DFT results

Compound; Symmetry; Theory; Enthalpy of formation [eV atom⁻¹]
Ag5F8; No. 12; DFT (r2SCAN); -1.2
Ag4Au4In; No. 139; DFT (r2SCAN); -0.1
AtCd2P; No. 122; r²SCAN+rVV10; -0.3
GeIr2Y6; No. 71; DFT (r2SCAN); -0.7
GeSn; No. 216; DFT (r2SCAN); 0.0
FeLi4O6Zn; No. 5; r²SCAN+U; -1.7
HfNi4Zn; No. 216; DFT (r2SCAN); -0.4
CuRuTeO6; C2/c; r²SCAN+U; -1.0
CsKIBr; R3m; r²SCAN+rVV10; -1.9
BaZn3Ge2; C2/m; DFT (r2SCAN); -0.3
Cs2HfO3; No. 63; DFT (r2SCAN); -2.7
CsTlBe2F8; C2/m; DFT (r2SCAN); -2.9